DFT results

orthorhombic Au2O(SeO3)2 (space group Pba2, no. 32) was studied in r2SCAN meta-GGA, where its NLO coefficient d_powder equals 3.70 pm/V, its max. d_SHG (all polarizations parallel) equals 4.65 pm/V and its Miller's delta equals 0.054 pm/V.

Within r2SCAN meta-GGA, tetragonal CaAg2TiS4 (space group I-42m, no. 121) is found to have a NLO coefficient d_powder of 35.8 pm/V, a max. d_SHG (all polarizations parallel) of 48.9 pm/V and a Miller's delta of 0.222 pm/V.

monoclinic AgGaOS (space group P2_1/c, no. 14) was studied in r2SCAN meta-GGA, where its NLO coefficient d_powder equals 0.00 pm/V and its max. d_SHG (all polarizations parallel) equals 0.00 pm/V.

Within r2SCAN meta-GGA, Nowotny–Juza LiZnAs is found to have a NLO coefficient d_powder of 93.7 pm/V, a max. d_SHG (all polarizations parallel) of 128 pm/V, a refr. index of 3.198 and a Miller's delta of 0.119 pm/V.

monoclinic KNO2 (space group Cm, no. 8) was studied in r2SCAN meta-GGA, where its NLO coefficient d_powder equals 0.73 pm/V, its max. d_SHG (all polarizations parallel) equals 1.16 pm/V and its Miller's delta equals 0.632 pm/V.

rhombohedral BaZn3(CO3)4 (space group R32, no. 155) was studied in r2SCAN meta-GGA, where its NLO coefficient d_powder equals 1.07 pm/V, its max. d_SHG (all polarizations parallel) equals 1.54 pm/V and its Miller's delta equals 0.122 pm/V.

Within r2SCAN meta-GGA, tetragonal Ag2InGaS4 (space group I-4, no. 82) is found to have a NLO coefficient d_powder of 16.3 pm/V, a max. d_SHG (all polarizations parallel) of 22.3 pm/V and a Miller's delta of 0.104 pm/V.

Within r2SCAN meta-GGA, trigonal Y2In2SeS3 (space group P3m1, no. 156) is found to have a NLO coefficient d_powder of 7.24 pm/V, a max. d_SHG (all polarizations parallel) of 14.4 pm/V and a Miller's delta of 0.022 pm/V.